compound & space group & case & method & result \\
\hline
tetragonal HfNi$_2$Si$_2$ & I4/mmm & (100)-oriented surface, 7.4 Å thick & r2SCAN & mean nearest-neighbor separation 2.336 Å; film thickness measured between the outermost atomic centers 6.018 Å; shortest nearest-neighbor distance 2.211 Å \\
monoclinic Ga$_6$P$_2$As$_3$Sb & Cm & (010)-oriented surface, 6.0 Å thick & HSE06 & electron affinity χ 4.30 eV \\
CeGaO3 & R-3c & - & HSE06 & highest spin moment of any atom 0.978 Bohr magnetons \\
monoclinic Co$_2$Ni$_3$ & C2/m & - & r2SCAN & atomic volume 10.6 Å3/atom \\
HfZrGa2 & I41md & (110) surface, 5.4 Å film & PBEsol & mean nearest-neighbor separation 2.613 Å; film thickness measured between the outermost atomic centers 3.636 Å; shortest nearest-neighbor distance 2.459 Å \\
tetragonal Ti$_3$Pd$_5$ & P4/mmm & Cd on the Pd site (CdPd) (next to 5 Pd and 5 Ti), 5% Cd doping & r2SCAN & D(E) averaged from about 0.4 eV below to about 0.4 eV above E$_F$ 0.697 states/eV per atom \\
monoclinic AgAlSiTe$_2$Se$_2$ & C2 & - & r2SCAN & atomic volume 28.0 Å3/atom \\
Hf3CoGe2 & Pnma & (100) surface, 10.5 Å film & r2SCAN+rVV10 & γ$_{surf}$ 2.07 J m-2 \\
D024 TiPt3 & P63/mmc & (0001) surface, 15.7 Å film & PBEsol & γ$_{surf}$ 2.11 J m-2 \\
SrMnSi & P4/nmm & (100) surface, 3.9 Å film & PBEsol+SOC & net magnetization 0.85 μB per atom \\
D011 NiAl$_3$ & - & (001)-oriented surface, 7.2 Å thick & r2SCAN & mean nearest-neighbor separation 2.330 Å; film thickness measured between the outermost atomic centers 5.133 Å; shortest nearest-neighbor distance 2.252 Å \\
rhombohedral FeZnO$_3$ & R$\bar{3}$ & Cd on the Zn site (CdZn), 1 out of 8 & r2SCAN & cell parameter a 5.040 Å; cell parameter along the c axis 13.86 Å; volumetric strain based on volume per atom 2.232 % \\
orthorhombic Cu$_2$SiSe$_3$ & Cmc2$_1$ & - & r2SCAN & enthalpy of formation -0.35 eV/atom \\
tetragonal TiAlN & I$\bar{4}$m2 & vanadium on the Ti site, 1 out of 10 & SevenNet-0 (machine-learned potential) & substitution energy 0.79 eV \\
BaPdAs & - & thin (11$\bar{2}$0)-oriented layer, t ≈ 9 Å, outermost Pd atoms replaced with Co & vdW-DF2 & D(E) averaged from about 0.2 eV below to about 0.2 eV above E$_F$ 0.869 states/eV per atom; DOS spin polarization near E$_F$ -19.38 %; highest spin moment of any atom 1.462 Bohr magnetons \\
monoclinic ordered AlP$_{0.25}$As$_{0.25}$Sb$_{0.5}$ & Cm & - & HSE06 & enthalpy of formation -0.44 eV/atom \\